Calculations on an O-vacancy–H complex near the interface of non-crystalline Al2O3 on SnO(001) (at a depth of 1.1 Å in amorphous Al2O3 from interface 1) with HSE06+D3(BJ) (remark: one site in one model; this method missed its lab check) yield an isotropic 27Al hyperfine parameter at the most spin-polarized atom in charge state 0 of 939.5 MHz.